DFT-r2SCAN run on GaPtV₆ (space group Pm-3), neutral Pt monovacancy (v_Pt), 32-atom host supercell, chemical potentials taken from the elemental phases finished: energy of formation = 5.34 eV
DFT (LDA) run on PbSn5Te6 (space group C2/m), (010) surface, 13.4 Å film finished: ionization energy = 4.79 eV
HSE12s run on Ge₃Ni₂Sc (space group Fmmm), Pt replacing Ni (Pt_Ni) (5-fold site), 1 in every 8 substituted finished: N(E) within ~0.4 eV of E_F = 0.355 states/eV per atom
DFT-r2SCAN run on CNTi₂ (space group P3m1), neutral Ti monovacancy (V_Ti) (site 5 of 6), supercell size: 48 atoms finished: N(E) within ~0.4 eV of E_F = 0.230 states/eV per atom
DFT-HSE06 run on chalcopyrite AlCuSe₂ (space group I-42d), In replacing Cu (In_Cu), 1 in every 10 substituted finished: ΔE_sub = 1.97 eV
DFT (LDA) run on NbRu₃ (space group I4/mmm), (100) face, 5.8 Å thick layer finished: N(E) within ~0.2 eV of E_F = 1.428 states/eV per atom
DFT-PBEsol run on HgIn₄Te₃ (space group P2/c), neutral Hg-on-In antisite defect (Hg_In) (next to 2 Hg and 4 Te), supercell size: 32 atoms finished: N(E) within ~0.4 eV of E_F = 0.372 states/eV per atom
DFT-PBEsol run on Pt₃V (space group P6₃/mmc), (0001) face, 4.5 Å thick layer finished: net magnetization = 0.02 μB/atom
DFT-PBEsol run on cubic Nb₃Sn, Zn replacing Sn (Zn_Sn), 1 in every 8 substituted (remark: doubtful: the average over energy may be far from the value at the Fermi level itself, and can even change the other way) finished: N(E) within ~0.4 eV of E_F = 1.190 states/eV per atom
DFT-HSE06 run on Ta7NbC8 (space group R-3m) finished: ΔE_f = -0.74 eV per atom
DFT-r2SCAN run on Ti2GaSi3 (space group Amm2), (010) surface, 3.6 Å film finished: surface energy = 2.02 J/m2
HSEsol run on AgAu₄Ga₂La (space group R-3m), (11-20) face, 8.9 Å thick layer (remark: doubtful) finished: N(E) within ~0.2 eV of E_F = 0.338 states/eV per atom
DFT-r2SCAN run on fluorite-type PtAl2 (space group Fm-3m), Lu substituting for Pt, 1 in 16 finished: lattice parameter a = 5.920 Å, mean dopant–neighbour distance over the 8 closest atoms = 3.010 Å, relative change in volume per atom = 0.748 %
r2SCAN+rVV10 run on SeTeZn₂ (space group I-42d), (110) face, 18.6 Å thick layer finished: calculated min. direct gap = 2.062 eV [experiment: bulk ZnSe0.5Te0.5 (alloy, F-43m): band gap 2.12 eV]
DFT-r2SCAN run on CuPt₂Sc₄Zn (space group R-3m), (11-20) face, 9.2 Å thick layer finished: work function φ = 3.65 eV
DFT-PBEsol run on Li4CuNBr2 (space group Immm), (100) surface, 7.3 Å film finished: surface energy = 0.79 J/m2
DFT-r2SCAN run on CdIn₂O₄ (space group I4₁/amd), Ti replacing Cd (Ti_Cd), 1 in every 4 substituted finished: lattice parameter a = 6.505 Å, cell parameter along the c axis = 9.249 Å, mean dopant–neighbour distance over the 4 closest atoms = 1.873 Å, relative change in volume per atom = 0.498 %
vdW-DF run on Cu₂HfSc₃ (space group P4/mmm), (110) face, 4.5 Å thick layer (remark: doubtful: it includes the strain energy of another functional's geometry) finished: surface energy = 1.34 J/m2
DFT-r2SCAN run on Nb₇ReRh₈ (space group I4/mmm), middle dopant pair finished: lattice parameter a = 8.002 Å, cell parameter along the c axis = 15.45 Å, minimum Re–Re separation = 3.979 Å
DFT-r2SCAN run on A15 PdV₃, Cd replacing vanadium (Cd_V), 1 in every 24 substituted finished: ΔE_sub = 0.90 eV
HSEsol run on Fe₂MoPt₃ (space group P4/mmm), (110) face, 3.8 Å thick layer finished: spin polarisation near the Fermi level = -35.95 %, largest local spin magnetic moment μ_spin = 3.600 Bohr magnetons
DFT-r2SCAN run on Ag₇Cu (space group Fm-3m), neutral N interstitial (Nᵢ), supercell size: 32 atoms finished: greatest distance moved by any host atom = 0.384 Å
DFT-r2SCAN run on Ag₃O₃P (space group R3c) finished: ΔE_f = -0.98 eV per atom
r2SCAN+D3(BJ) run on SnPt2SSe5 (space group P3m1), neutral Se-on-Pt antisite (next to 6 Se), 36-atom cell, from the pure elements finished: energy of formation = 2.00 eV
DFT-PBEsol run on Cd₂Hg₂SeTe₃ (space group P-4m2) finished: ΔE_f = -0.30 eV per atom
DFT-r2SCAN run on Mg₃O₅SeZn₃ (space group R32) finished: cell volume per atom = 13.0 Å³/atom
DFT-PBEsol run on CsMgTe₂Tl (space group C2/m) finished: ΔE_f = -0.76 eV per atom
DFT-HSE06 run on CuIr₃ (space group P4/mmm), neutral Ir-on-Cu antisite defect (Ir_Cu), supercell size: 32 atoms finished: N(E) within ~0.4 eV of E_F = 0.654 states/eV per atom
DFT (LDA) run on GaMgO₄V (space group Imma), neutral O monovacancy (v_O) (next to 1 Ga, 1 Mg and 2 V), supercell size: 28 atoms finished: N(E) within ~0.4 eV of E_F = 0.404 states/eV per atom, spin polarisation near the Fermi level = 80.86 %, M_tot per cell = 7.865 Bohr magnetons, largest local spin magnetic moment μ_spin = 1.800 Bohr magnetons
r2SCAN+rVV10 run on InIrO₄ (space group P2₁/c), N replacing O (N_O) (next to 2 In and 1 Ir), 1 in every 16 substituted finished: ΔE_sub = 3.59 eV
DFT-HSE06 run on KLi₃O₁₂Ta₄ (space group Im-3), S replacing O (S_O), 1 in every 24 substituted (remark: doubtful: it includes the strain energy of another functional's geometry) finished: ΔE_sub = 4.43 eV
DFT (LDA) run on Cu₂MnNi (space group I4/mmm) finished: net magnetization = 0.99 μB/atom